Simulation summary

Task: estimate the DFT-r2SCAN result for Ti₂MoGe (space group P4/mmm, no. 123).
Answer: Drude plasma frequency 3.55 eV, rms electron group velocity at EF 3.95 ×10⁵ m/s, product of resistivity and mean free path 17.0 ×10⁻¹⁶ Ω m², minimum plasma energy ħω_p 3.39 eV, largest principal value of ωp 3.84 eV and resistivity–mean free path product along the best axis 15.4 ×10⁻¹⁶ Ω m²

Q: What does DFT-r2SCAN give for Mg2NiIn3 (space group Cmcm)?
A: The Drude plasma frequency is 4.21 eV, the rms electron group velocity at EF is 7.84 ×10⁵ m/s, the product of resistivity and mean free path is 23.2 ×10⁻¹⁶ Ω m², the minimum plasma energy ħω_p is 3.62 eV, the largest principal value of ωp is 4.97 eV and the resistivity–mean free path product along the best axis is 17.3 ×10⁻¹⁶ Ω m².